According to HSE06 hybrid DFT, the (110) surface plane of TiTa2Ru4Al in P4/mmm (8.7 Å film) (remark: doubtful: it includes the strain energy of another functional's geometry) has a surface energy σ of 2.55 J m-2. According to r2SCAN+rVV10, the (100) surface plane of Ni4Au2Sn7 in C2/m (6.6 Å film) has a surface energy σ of 1.16 J m-2. At the r2SCAN+D3(BJ)-ATM level, the (100) surface plane of BaSO4 in Pnma (8.8 Å film) shows a surface energy σ of 0.73 J m-2. At the DFT (PBEsol) level, the (100) surface plane of CdHg4SSe4 in Imm2 (8.6 Å film) shows a surface energy σ of 0.22 J m-2. According to SCAN+rVV10, the (010) surface plane of PtSbSe in Pmn21 (10.3 Å film) (remark: doubtful: it includes the strain energy of another functional's geometry) has a surface energy σ of 1.52 J m-2. According to r2SCAN+D3(BJ)-ATM, the (100) surface plane of Ca2ScCu9 in C2/m (8.2 Å film) has a surface energy σ of 1.30 J m-2. At the WC level, the (010) surface of TiMo2NbC4 in C2/m (7.7 Å film) (remark: doubtful: it includes the strain energy of another functional's geometry) shows a surface energy σ of 3.31 J m-2. According to DFT (PBEsol), the (100) surface plane of Pb3Sn2SSe4 in I4/mmm (6.4 Å film) has a surface energy σ of 0.55 J m-2. At the GAM level, the (110) surface plane of CoPt8 in I4/mmm (5.8 Å film) (remark: doubtful: it includes the strain energy of another functional's geometry) shows a surface energy σ of 1.63 J m-2. According to DFT (PBEsol), the (111) surface of Cs2UBr6 in Fm-3m (6.4 Å film) (remark: doubtful: the cells may be in different spin or electronic states, so their differences needn't come from the stated change) has a surface energy σ of 0.05 J m-2. According to PET-MAD-S 1.6 (machine-learned potential), the (11-20) surface plane of W2MoN3 in P-6m2 (5.7 Å film) has a surface energy σ of 2.01 J m-2. At the r2SCAN meta-GGA level, the (100) surface of Fe2ZnAl in I-4m2 (3.6 Å film) shows a surface energy σ of 1.88 J m-2. According to WC, the (010) surface plane of Ga3AlBAs5 in Cm (5.8 Å film) (remark: doubtful: it includes the strain energy of another functional's geometry) has a surface energy σ of 0.75 J m-2. According to HISS, the (001) surface plane of ZnWO4 in P21/c (5.1 Å film) (remark: doubtful: it includes the strain energy of another functional's geometry) has a surface energy σ of 0.76 J m-2. At the BEEF-vdW level, the (100) surface of Y4Ga2O in I4/mmm (9.0 Å film) (remark: doubtful: it includes the strain energy of another functional's geometry) shows a surface energy σ of 1.07 J m-2. According to DFT (PBEsol), the (010) surface plane of Hg2Zn2STe3 in Cm (4.3 Å film) has a surface energy σ of 0.17 J m-2. According to r2SCAN meta-GGA, the (100) surface plane of Mg4Bi2N in I4/mmm (6.5 Å film) has a surface energy σ of 0.72 J m-2. According to HSE06 hybrid DFT, the (10-11) surface plane of hexagonal ZrO (5.2 Å film) (remark: doubtful: it includes the strain energy of another functional's geometry) has a surface energy σ of 1.65 J m-2. At the HSE06 hybrid DFT level, the (10-10) surface plane of Sc3Pd2Ni in P-3m1 (3.9 Å film) (remark: doubtful: it includes the strain energy of another functional's geometry) shows a surface energy σ of 1.42 J m-2. At the DFT (PBEsol) level, the (110) surface plane of vacancy-ordered double perovskite Rb2PdBr6 (3.6 Å film) shows a surface energy σ of 0.13 J m-2. According to SevenNet-0 (machine-learned potential), the (101) surface plane of BaLa2O2 in I4/mmm (12.2 Å film) has a surface energy σ of 0.30 J m-2. At the r2SCAN meta-GGA level, the (010) surface plane of YbNiC2 in Amm2 (4.5 Å film) shows a surface energy σ of 2.06 J m-2. According to DFT (PBEsol), the (100) surface plane of SrNi2P2 in I4/mmm (3.9 Å film) has a surface energy σ of 1.06 J m-2. At the r2SCAN+SOC level, the (110) surface plane of LaRhGe in I41md (4.6 Å film) (remark: doubtful: it includes the strain energy of another functional's geometry) shows a surface energy σ of 1.09 J m-2.